Calculated properties

compound; space group; case; functional; remark; result; experiment
AgInSSe; R3m, rhombohedral; -; PET-OMat-S (machine-learned potential); without LO-TO splitting; highest zone-center phonon frequency 211 cm-1; -
MgCdPCl; Pmm2, orthorhombic; -; PET-OMat-S (machine-learned potential); -; formation energy -0.8 eV/atom; -
perovskite-type RbNbO3; Amm2; -; revPBE; -; calculated smallest direct gap 3.027 eV; -
Mn3Fe5; Cmm2; -; PET-OMat-S (machine-learned potential); -; formation energy 0.0 eV/atom; -
NaLiFe2P2; P4mm, tetragonal; biaxially strained by +1% in the (001) plane; DFT-PBE; -; density of states within about 0.2 eV of the Fermi level 0.431 states/eV per atom; -
ordered Sc0.5Ga0.5N; P2/m, monoclinic; -; DFT-PBEsol; -; mean electron effective mass 0.35 m_e; -
HfSnO4; R-3m, rhombohedral; at 15 GPa; DFT-PBEsol; -; volume 10 Å³/atom; -
ordered CdTe0.5Se0.5; P-4m2, tetragonal; biaxially strained by -3% in the (001) plane; revPBE; -; calculated band gap 0.5 eV; -
AlGa3Sb3As; Cm, monoclinic; -; HSE06+D4; -; calculated band gap 0.5 eV; -
Hf2Ta2Fe2C; I-4m2, tetragonal; -; DFT-PBE; -; net magnetic moment 0.0 μB/atom; -
PbRuO3; Pm-3m; -; DFT-r2SCAN; -; "density of states within about 0.2 eV of the Fermi level 0.273 states/eV per atom; spin polarisation near the Fermi level -53.68 %; largest spin moment on one atom 1.579 μB"; -
HgB2CGe; Pmn21, orthorhombic; -; DFT-PBE; doubtful: it includes the strain energy of another functional's geometry; formation energy 0.5 eV/atom; -
2H-tin disulfide; -; biaxially strained by -0.8% in the (0001) plane; PBE+D3(BJ); -; static dielectric constant 15; unstrained SnS2 (P-3m1): static permittivity 6.2 (along c, infrared reflectivity)
PtNiSi2; Pmc21, orthorhombic; uniaxial [010] strain of +2.4%; SCAN; -; density of states within about 0.2 eV of the Fermi level 0.268 states/eV per atom; -
InAl2BN4; P3m1, trigonal; -; DFT-PBE; -; mean electron effective mass 0.30 m_e; -
1T-cobalt ditelluride; -; -; rev-vdW-DF2; -; "density of states at the Fermi level 0.497 states/eV per atom; mean Fermi velocity 5.840 10⁵ m/s; energy relative to the Pnnm structure -22.58 meV/atom"; -